Ti2V2Si3Ge (Pmm2), +1.5% uniaxial strain along [001]; PBEsol; lattice constant a 3.433 Å; lattice constant b 4.262 Å; lattice constant c 7.522 Å; density 5.348 g/cm³; mean distance to the nearest neighbour 2.509 Å; shortest distance from Ti to its first shell of neighbours 2.550 Å
MgCd2SSe2 (Imm2); PBE; longest distance from Se to its first shell of neighbours 2.673 Å
GaAlPAs (R3m), +1% biaxial strain in the (11-20) plane; PBEsol; lattice constant a 3.957 Å; lattice constant c 19.47 Å; density 3.853 g/cm³; mean distance to the nearest neighbour 2.397 Å; shortest distance from Ga to its first shell of neighbours 2.378 Å; longest distance from Ga to its first shell of neighbours 2.444 Å
GaAl3N4 (P3m1), -1.5% biaxial strain in the (0001) plane; MACE-MPA-0 (machine-learned potential); energy relative to the unstrained cell 6.816 meV/atom; mean in-plane stress, positive in tension -6.867 GPa
VFeSb (F-43m), on the lattice of NbFeSb; PET-OMat-S (machine-learned potential); longitudinal speed of sound in a polycrystal 4.678 km/s; transverse speed of sound in a polycrystal 2.448 km/s; elastic Debye temperature 313.1 K
TaNbC2 (P-6m2), +1.6% biaxial strain parallel to (0001), zero out-of-plane strain; PET-OMat-S (machine-learned potential); lowest optical phonon at the zone centre (negative if imaginary) 180.1 cm⁻¹
CaNi2P2 (I4/mmm), +3.6% strain along the [001] axis, no transverse cell relaxation; WC; computed band gap 0.00 eV
AlB2-type ZrB2 (P6/mmm), (0001) plane strained biaxially by -2.4%; PBE; lowest optical phonon at the zone centre (negative if imaginary) 460.0 cm⁻¹